First-principles data

## bare TiN(100) compared with a-Si3N4 terminated by 4.3 NH2 and 4.3 NH groups per nm², initial uptake of bis(ethylcyclopentadienyl)ruthenium after the inhibitor 1,3-dimethylimidazol-2-ylidene (100 Pa; a full layer wherever it stays), precursor at 10 Pa
transition-state theory on r2SCAN+rVV10 (no better than guessing on published processes) results
remark: this method missed its lab check on sticking probabilities; first steps on ideal surfaces, not a film's selectivity; one patch of a glass that a learned potential made; the slab has a lower form; this approach missed its lab check on selectivity; uptake on Si3N4 is rough; uptake on TiN(100) is rough
log10 of the uptake rate on TiN(100) over that on Si3N4 (250 °C): 4.5
log10 of the uptake rate on TiN(100) over that on Si3N4 (350 °C): 3.9